LDA predicts that MoRuCoAl (Pmmm) (on the lattice of TaRuCoAl) has a m_L (most magnetic element) of 0.063 Bohr magnetons.
PBEsol gives CoPdNi (Imm2) (+1.6% biaxial strain in the (001) plane) a m_L (most magnetic element) of 0.087 Bohr magnetons, an E(ε) − E(0) of 6.561 meV/atom and an average in-plane stress (tensile positive) of 5.449 GPa.
PBEsol gives MnAu₂Sn (Fm-3m) a m_L (most magnetic element) of -0.006 Bohr magnetons.
r2SCAN gives CrPd₂PtNi₄ (P4/mmm) (remark: not the ground state; doubtful) a m_L (most magnetic element) of 0.004 Bohr magnetons.
LDA predicts that HfMnCoPt (Pmmm) (on the lattice of VMnCoPt) has a m_L (most magnetic element) of -0.012 Bohr magnetons.
LDA gives FeCo₂Sn (P4/mmm) (remark: doubtful: it relaxed to a cell whose proportions differ from the given one's by over 8%) a m_L (most magnetic element) of 0.111 Bohr magnetons.
r2SCAN predicts that SrMnP (P4/nmm) (at 3 GPa) (remark: doubtful) has a m_L (most magnetic element) of 0.021 Bohr magnetons.
LDA gives CrRh₃ (Pm-3m) (-2% biaxial strain in the (001) plane) a m_L (most magnetic element) of -0.009 Bohr magnetons, an E(ε) − E(0) of 17.54 meV/atom and an average in-plane stress (tensile positive) of -11.39 GPa.
LDA predicts that Fe₃Ge (Fm-3m) has a m_L (most magnetic element) of 0.037 Bohr magnetons.
LDA predicts that FePt₃ (I4/mmm) (+1.5% biaxial strain in the (001) plane, other dimensions held) has a m_L (most magnetic element) of 0.102 Bohr magnetons, an E(ε) − E(0) of 11.13 meV/atom and an average in-plane stress (tensile positive) of 8.187 GPa.
LDA predicts that Co₂PtPd (P4/mmm) has a m_L (most magnetic element) of 0.099 Bohr magnetons, a ν (Hill average) of 0.290, a longitudinal wave velocity of the polycrystalline aggregate of 5.470 km/s, a polycrystalline transverse sound velocity of 2.974 km/s and a Debye temperature from elastic wave velocities of 425.8 K.
PBEsol gives full-Heusler MnCo₂Ge (+3% biaxial strain in the (001) plane, other dimensions held) a m_L (most magnetic element) of 0.016 Bohr magnetons, an E(ε) − E(0) of 28.21 meV/atom and an average in-plane stress (tensile positive) of 12.52 GPa.
LDA gives TaMn₂Ga (P4/mmm) (+3.6% biaxial strain in the (001) plane) a m_L (most magnetic element) of 0.056 Bohr magnetons, an E(ε) − E(0) of 31.85 meV/atom and an average in-plane stress (tensile positive) of 11.18 GPa.
LDA predicts that Fe₃Al₂Sn (P-3m1) has a m_L (most magnetic element) of 0.020 Bohr magnetons, a ν (Hill average) of 0.271, a longitudinal wave velocity of the polycrystalline aggregate of 6.681 km/s, a polycrystalline transverse sound velocity of 3.747 km/s and a Debye temperature from elastic wave velocities of 540.2 K.
PBEsol gives V3Hf4Ga (Pmmm) (remark: doubtful) a m_L (most magnetic element) of -0.112 Bohr magnetons.
PBEsol gives Co₂GaGe (Fm-3m) (+2.25% uniaxial strain along [111]) a m_L (most magnetic element) of 0.024 Bohr magnetons, an E(ε) − E(0) of 2.559 meV/atom and a σ (uniaxial, tension positive) of 2.985 GPa.
PBEsol predicts that Mn2AlGa (P4/mmm) (on the lattice of Mn2CuGa) has a m_L (most magnetic element) of 0.022 Bohr magnetons.
LDA predicts that Fe2Co2Si (R-3m) has a m_L (most magnetic element) of 0.043 Bohr magnetons, a ν (Hill average) of 0.305, a longitudinal wave velocity of the polycrystalline aggregate of 6.884 km/s, a polycrystalline transverse sound velocity of 3.645 km/s and a Debye temperature from elastic wave velocities of 557.9 K.
r2SCAN predicts that MgMnSi (P4/nmm) (-1.2% uniaxial strain along [001]) (remark: doubtful) has a m_L (most magnetic element) of 0.021 Bohr magnetons, an E(ε) − E(0) of 1.198 meV/atom and a σ (uniaxial, tension positive) of -1.962 GPa.
PBEsol gives TiCrIrZn (F-43m) (-3% uniaxial strain along [001]) a m_L (most magnetic element) of 0.039 Bohr magnetons, an E(ε) − E(0) of 6.470 meV/atom and a σ (uniaxial, tension positive) of -5.109 GPa.
PBEsol gives VCo (Pm-3m) (+3% uniaxial strain along [111]) a m_L (most magnetic element) of 0.038 Bohr magnetons, an E(ε) − E(0) of 8.223 meV/atom and a σ (uniaxial, tension positive) of 7.437 GPa.
LDA gives CoAg (R-3m) (at 8 GPa) a m_L (most magnetic element) of 0.084 Bohr magnetons.
LDA gives B2 CoFe (+1.5% biaxial strain in the (110) plane) a m_L (most magnetic element) of 0.053 Bohr magnetons, an E(ε) − E(0) of 6.362 meV/atom and an average in-plane stress (tensile positive) of 6.146 GPa.
rVV10 predicts that CoPt₅Zn₄ (P4/mmm) has a m_L (most magnetic element) of 0.102 Bohr magnetons, a ν (Hill average) of 0.335, a longitudinal wave velocity of the polycrystalline aggregate of 4.213 km/s, a polycrystalline transverse sound velocity of 2.098 km/s and a Debye temperature from elastic wave velocities of 285.8 K.
PBEsol predicts that YFeB (P4/nmm) has a m_L (most magnetic element) of 0.021 Bohr magnetons, a ν (Hill average) of 0.232, a longitudinal wave velocity of the polycrystalline aggregate of 4.880 km/s, a polycrystalline transverse sound velocity of 2.882 km/s and a Debye temperature from elastic wave velocities of 380.8 K.
PBEsol gives full-Heusler MnCo₂Al (-1.5% biaxial strain in the (001) plane) a m_L (most magnetic element) of 0.015 Bohr magnetons, an E(ε) − E(0) of 4.168 meV/atom and an average in-plane stress (tensile positive) of -3.964 GPa.
r2SCAN predicts that Ni₃Pt₄Cu (P4/mmm) (+2% uniaxial strain along [001]) (remark: doubtful) has a m_L (most magnetic element) of 0.042 Bohr magnetons, an E(ε) − E(0) of 2.440 meV/atom and a σ (uniaxial, tension positive) of 2.858 GPa.
r2SCAN gives CdNi₅ (Cmmm) (remark: doubtful) a m_L (most magnetic element) of 0.047 Bohr magnetons.
PBEsol gives Co2NiAl (Fm-3m) a m_L (most magnetic element) of 0.032 Bohr magnetons.
PBEsol gives CrMn₂Co (Fm-3m) (+0.8% biaxial strain in the (110) plane) (remark: doubtful) a m_L (most magnetic element) of 0.013 Bohr magnetons, an E(ε) − E(0) of 1.549 meV/atom and an average in-plane stress (tensile positive) of 3.015 GPa.
PBEsol gives FeCo2Ge (P4/mmm) (+1.6% biaxial strain in the (001) plane) a m_L (most magnetic element) of 0.069 Bohr magnetons, an E(ε) − E(0) of 2.336 meV/atom and an average in-plane stress (tensile positive) of 2.760 GPa.
PBEsol predicts that FeNiAu2 (P4mm) has a m_L (most magnetic element) of 0.062 Bohr magnetons.